## Zr2Cr2Si2C in C2/m
r2SCAN results
volume dependence of the magnetic moment, ∂ln m/∂ln V: 4.46
modulus of hydrostatic compression: 155 GPa

## Ag4SF3 in #13
r2SCAN results
intraband plasma frequency: 1.60 eV
Fermi velocity vF (rms): 1.83 ×10⁵ m/s
resistivity–mean free path product (ρλ): 37.7 ×10⁻¹⁶ Ω m²
plasma frequency along the direction where it is lowest: 1.04 eV
maximum Drude plasma frequency: 2.26 eV
figure of merit ρλ along the optimal transport axis: 20.8 ×10⁻¹⁶ Ω m²

## HfCoRhSn in #216
r2SCAN with spin–orbit coupling results
total spin magnetisation (μ₀M_spin): 0.36 T

## Al4C2SeS in #82
r2SCAN results
principal EFG component Vzz at the Al site: -6.63 ×10²¹ V/m²
EFG asymmetry (Al): 0.48
magnitude of e²qQ/h at the Al site: 23.5 MHz
highest Al NQR frequency: 6.77 MHz
principal EFG component Vzz at the Se site: -4.37 ×10²¹ V/m²
EFG asymmetry (Se): 0.00

## ZrFeNi in #74
r2SCAN results
PDOS(EF) of zirconium 4d orbitals per eV per atom of Zr: 0.95
PDOS(EF) of iron 3d orbitals per eV per atom of Fe: 0.81
PDOS(EF) of nickel 3d orbitals per eV per atom of Ni: 0.67

## Ce2PuTaN6 in #14
r2SCAN shifted to the HSE06 gap results
RI at 589 nm (13° from the c axis): 3.97
n (λ = 589 nm, E at 48° to a): 4.21
real part of the refractive index for E ∥ b at 589 nm: 4.28

## Y3Ir2In4 in #174
r2SCAN results
CIE L*: 77
a* (CIELAB colour): 0.00
b*: 1
CIE 1976 a,b chroma: 2

## Zr5Bi in #65
r2SCAN results
Re(ε) at 633 nm: 2.8
imaginary permittivity ε″ at 633 nm: 19